DFT results

WB₄ in Immm, no. 71
functional: RPA@r²SCAN
formation energy: -0.10 eV/atom

fluorite-type CuAl₂
functional: r2SCAN meta-GGA
formation energy: -0.21 eV/atom
expt.: CuAl2 (I4/mcm): formation enthalpy = -9.75 kcal/mol (298 K)

Co₄NiPt in P2₁/m, no. 11, 4/4 superlattice
functional: SevenNet-0 (machine-learned potential)
formation energy: -0.01 eV/atom

HfZrCu2Sn4 in P4mm
functional: optB88-vdW
remark: doubtful: it includes the strain energy of another functional's geometry
formation energy: -0.24 eV/atom